Calculated properties

formula & symmetry & system & functional & remark & specific surface energy [J/m2] \\
\hline
B$_2$NOF$_7$ & P1 & (121) face & r2SCAN+rVV10 & - & 0.21 \\
TaNi2B2 & I4/mmm & (103) surface & r2SCAN meta-GGA & - & 2.85 \\
PtAg$_4$H & R-3m & (0001) face & r2SCAN+D4 & - & 0.22 \\
Ga$_2$O$_2$NCl$_5$ & P-1 & (011) face & r2SCAN+rVV10 & - & 0.12 \\
Tl2Cd2O3 & P21/c & (10-2) surface & r2SCAN meta-GGA & perhaps lowered by a distortion & 0.23 \\
Si$_6$O$_9$N$_2$ & R-3c & (10-14) face & r2SCAN+rVV10 & may be polar & 2.20 \\
BaCaPH & R3m & (10-17) face & r2SCAN+rVV10 & - & 0.49 \\
ScMoBC & Cmcm & (010) face & GGA-PBEsol & - & 1.90 \\
Y$_3$InTe$_6$ & I4$_1$/amd & (110) face & r2SCAN meta-GGA & - & 0.28 \\
sillenite Bi$_{12}$SiO$_{20}$ & - & (211) face & r2SCAN meta-GGA & - & 0.59 \\
La$_6$Ni$_6$P$_{16}$S & Cm & (11-1) face, spin polarisation off & r2SCAN meta-GGA & - & 1.08 \\
NF$_3$ & P-1 & (-111) face & r2SCAN+rVV10 & - & 0.10 \\